porous methylated silica glass (SiCOH) containing two CH3 groups per three Si (modeled by Si₂₇C₁₈O₄₅H₅₄), reaction Si-CH3 + H2 → Si-H + CH4 of one molecule with one Si-CH3 bond, at one 1.83 Å bond picked as typical, with the attacked Si bonded to 3 O and 1 C, and the leaving C to 3 H and 1 Si at angles of 110°, 110° and 112° to the bond by r2SCAN+rVV10 (remark: barely checked against measurements; the glass is a bond-switching model; other bonds change too; probably about 0.2 eV too low, to judge by coupled cluster on molecules) => TS energy (relative to the isolated molecule and bare glass) 2.96 eV, reaction barrier measured from the molecule's most stable state beside the bond 3.04 eV
yttrium- and gadolinium-doped Pca2_1 HfO₂ with the two dopants on 3.12% and 3.12% of the cation sites respectively and 1.56% of the O sites vacant for charge compensation, stress-free, one quasi-random Hf30YGdO63 cell by HSE06 (remark: not checked against measurements) => B_VRH 210 GPa, arithmetic mean of the Voigt and Reuss shear moduli 108 GPa
gas-phase reaction TeBr → Te + Br by a collision-limit estimate on r2SCAN-D4//PBE0-D3(BJ) (remark: not checked against measurements; spin-orbit coupling is treated only roughly) => upper-bound log10 k(p→∞) at 200 °C, with k in s⁻¹ -10.7, upper-bound log10 k(p→∞) at 300 °C, with k in s⁻¹ -6.3, upper-bound log10 k(p→∞) at 400 °C, with k in s⁻¹ -3.2
clean GaN(0001) with N adatoms, strained by +1.5% in its plane, reaction 2 N (adatoms) → N2(g) (desorption of a group V dimer) at two adatoms in neighbouring hollows (bare N and bare N), not counting the cost of moving one adatom there from the 2×2 pattern, 1.08 nm² cell by transition-state theory on HSE06-D3(BJ)//r2SCAN+rVV10 (remark: not checked against measurements; a spin crossing wasn't calculated; its electronic state is in doubt) => log10 of the rate constant in s⁻¹ at 700 °C -2.8, log10 of the rate constant in s⁻¹ at 900 °C 0.1, log10 of the rate constant in s⁻¹ at 1100 °C 2.1
Al_6/h-BN monolayer, unreacted with the surface by rev-vdW-DF2 (remark: the same calculation in r2SCAN+rVV10 missed its lab check) => energy of the heaped or upright form less the flat-lying form -0.57 eV
Al₂O₃ in R3̄c, corundum-type structure, in shear on (0001) along [-1100], other stresses relaxed by r²SCAN => shear modulus G at small strain 151 GPa
wurtzite Al0.75Sc0.25N with La on 16.7% of the cation sites, stress-free, one quasi-random Al28Sc12La8N48 cell, single domain by HSE06 (remark: the same calculation in r2SCAN+rVV10 missed its lab check) => d33 piezoelectric coefficient 17.4 pm/V, d31 piezoelectric coefficient -7.5 pm/V, d15 piezoelectric coefficient -7.4 pm/V, substrate-clamped piezoelectric response d33,f along c 9.36 pm/V
amorphous In-Ga-Zn oxide (In:Ga:Zn = 1:1:4), O atom (bonded to 1 In and 3 Zn; 2.65 Å from the defect) at interstitial H (charge -1; as a hydroxyl; nearest metals Ga at 2.5 Å, Zn at 2.6 Å, Zn at 2.6 Å, In at 2.6 Å and Zn at 2.7 Å) by r²SCAN (remark: not checked against measurements; a learned potential made the glass; it may ionize in a larger cell; metals trap two of the electrons, and in HSE06 such forms are almost never as stable as charge +1; without the cell's charged background, about 0.2 eV higher per unit of positive charge; with the core hole its sign may differ) => initial-state O 1s binding energy relative to the average for oxygen in the defect-free film 0.09 eV, initial-state oxygen 1s core-electron binding energy minus that of the same atom without the defect -0.14 eV